C22H16CuN10O6 [P-1] by r2SCAN+rVV10 → computed minimum direct energy gap 1.48 eV